Calculated properties

[r2SCAN] KTcO(PO4) (C2/m), no spin: cell volume per atom = 12.3 Å³/atom